Simulation summary

ordered Rb0.75Li0.25Br (C2/m, no. 12) / BSE on r2SCAN / Li K-edge XLD: 10.50 Mb / BSE core-exciton binding energy of the first Li K-edge peak: 0.7 eV